Computed values

Compound  Space group  Case  Functional  Remark  Result
Cu (111), bare  -  reaction Ru(tmm)(CO)3 → Ru(tmm)(CO)2* + CO* (Ru(tmm)(CO)3 = tricarbonyl(trimethylenemethane)ruthenium) at a full inhibitor layer of pivalic acid (bound by tBuCOOH → C5H9O2* + ½ H2; 3.4 per nm²), less one molecule per cell,, 1.48 nm² cell, gas at 10 Pa  transition-state theory on r2SCAN+rVV10  not checked against measurements; an unconfirmed saddle; the inhibitors move aside, over an unknown barrier; with estimated vibrations  Arrhenius activation energy of the reaction from the adsorbed state at 250 °C 0.42 eV; log10(A / s⁻¹) for the reaction from the adsorbed state at 250 °C 13.1; log10 of the first-order rate constant for reaction of the adsorbed species, in s⁻¹, at 250 °C 9.0; log10 of the backward rate constant (s⁻¹) at 250 °C 8.2; log10(r$_{fwd}$ / s⁻¹) per site at 250 °C, reverse reaction neglected 4.2
gas-phase reaction Sn(NEt2)4 + H2O → Sn(NEt2)3(OH) + HNEt2  -  -  PBE0-D3(BJ)  not checked against measurements; the barrier from the reactants' complex may be much higher  single-step enthalpy barrier at 298 K from separated reactants -1.3 kJ/mol; entropy of activation at 298 K and 1 bar (elementary step, from separated reactants) -162 J/(mol K)
a-SiO$_{2}$ with an OH site density of 4.1 sites/nm²  -  reaction [C2H3O2]* + AlMe3 → Me* + [C2H3O2]AlMe2 (AlMe3 = trimethylaluminium) at a full inhibitor layer of acetic acid (bound by AcOH + OH* → C2H3O2* + H2O; 3.4 per nm²), less one molecule per cell,, 1.45 nm² cell  r2SCAN+rVV10  not checked against measurements; from a constrained structure, not a true saddle; one patch of a glass that a learned potential made; the slab has a lower form  E$_{TS}$ relative to the separated reactants -0.02 eV; activation barrier from the adsorbed state 1.12 eV
reaction Ru(chd)* → Ru(cyclo[CH2CHCHCHCHCH])* + H* on Al-terminated RuAl(100)  -  chd: 1,3-cyclohexadiene  r2SCAN+rVV10//rev-vdW-DF2  this method puts whole depositions too far uphill  reaction energy with each species adsorbed separately 0.45 eV
second activated complex formed as F⁻ breaks the Si–N bond of Si(CH$_{3}$)(OH)$_{2}$-NHSiH$_{3}$ (a cluster mimicking SiCN) in aqueous solution  -  3 further explicit waters, etchant at 1 mol/L, associative path; at this point: H transfer  ωB97M-V/SMD//B3LYP-D4  -  bond order (Wiberg) of the Si–N linkage to the departing fragment 0.48; net atomic charge of the silicon centre from intrinsic atomic orbitals 1.79 e; partial charge on the leaving nitrogen from intrinsic atomic orbital analysis -1.05 e
isolated neutral S–As atom pair  -  lowest electronic state found, relative to the separate atoms  scalar-relativistic ωB97M-V  not checked against measurements  interatomic potential at 1.8 Å -3.099 eV; interatomic potential at 2 Å -3.924 eV
Si(110) covered with hydrogen except at the reacting site  -  band of the umbrella of SiH3 bonded to Si (one mode per cell) at the reacting site before the step Si2H5* → SiH* + SiH4(g) (at two bonded surface atoms (Si-Si2H5 and Si-H)), 1.3 nm² cell  DFT (PBEsol)  not checked against measurements  per-cell infrared absorption intensity for light polarized normal to the surface 51 km/mol
melt-quenched amorphous InGaZnO$_{4}$ (quench rate 3 K/ps)  -  In atom (with a share of the trapped electrons; neighbours O at 2.05, 2.20 and 2.29 Å; H at 1.79 Å; nearest metal In at 2.85 Å; 1.79 Å from the defect) at an O vacancy holding one H (charge -1; as H on metal; the missing O was bonded to 3 In; nearest metals In at 1.9 Å, In at 1.9 Å, In at 2.0 Å, Zn at 2.9 Å and Ga at 3.5 Å)  r2SCAN ΔSCF  not checked against measurements; a learned potential made the glass; metals trap two of the electrons, and in HSE06 such forms are almost never as stable as charge +1; includes a lasting rearrangement of the glass; without the cell's charged background, about 0.2 eV higher per unit of positive charge  In 3d chemical shift in binding energy, referenced to the average of all In sites in the defect-free film -0.26 eV
amorphous phase of In-Ga-Zn-O with 4:2:3 cation stoichiometry  -  metal with a share of the trapped electrons at an O vacancy (charge 0)  HSE06 on r2SCAN geometries  such values missed their lab check; a learned potential made the glass; some sites may ionize in a larger cell  absolute ⁷¹Ga C_Q (mean of 9 sites where that metal is Ga) 16.7 MHz; lowest gallium-71 quadrupolar coupling magnitude C_Q across 9 sites where the atom is gallium 10.3 MHz; largest magnitude of the ⁷¹Ga quadrupole coupling constant C_Q over 9 sites where the metal is Ga 26.3 MHz; 1σ spread of the ⁷¹Ga NQCC (C_Q, absolute value) across 9 Ga-occupied sites 5.4 MHz
Cs on free-standing 1L h-BN with an H-passivated single-ring hexavacancy, one H on each of its 6 edge atoms  -  -  RPBE on r2SCAN+rVV10 geometries  not checked against measurements  ΔE‡ for passage through the sheet, relative to the landing site 2.60 eV
wet-etch step in which aqueous HF$_{2}$⁻ breaks the Ge-Si bond of the SiGe cluster model Ge(SiH$_{3}$)F$_{2}$-SiH$_{3}$  -  3 further explicit waters, etchant at 1 mol/L, associative path  PBE0-D3(BJ)/SMD//B3LYP-D4  this method missed its lab check; B3LYP-D4 and ωB97M-V disagree, so the saddle may be misplaced; ωB97M-V's barriers for Ge and SiGe are far above those from measured etch rates  maximum Gibbs energy rise from the reactants or any minimum to a later transition state at 25 °C 146.4 kJ/mol; log10 of the Eyring rate constant per bond (s⁻¹) at 25 °C and 1 M etchant -12.9
wurtzite AlN  P63mc  Li on Al's site next to Ti on Al's site, in its lowest form at each charge  HSE06 hybrid DFT  not checked against measurements  charge-state -2 relaxation volume, Fermi level pinned to the valence band edge 8.0 Å^3; relaxation volume at charge -2, Fermi level at the bottom of the conduction band -6.0 Å^3; strain derivative of the defect formation energy, dE_f/dε, for biaxial tension in the (001) plane, q = -2, E$_{F}$ at the VBM -476 meV/%; dE_f/dε for uniaxial stress ∥ [100] (ε > 0 in tension, q = -2, E$_{F}$ = E$_{VBM}$, min. over orientations) -170 meV/%; maximum strain derivative of the defect formation energy over orientations, uniaxial tension along [100], charge state -2, Fermi level at the VBM -167 meV/%